Calculations on Cs3AlF6 (cesium aluminum fluoride) (I4/mmm, No. 139) with r2SCAN yield an E_form of -3.38 eV per atom.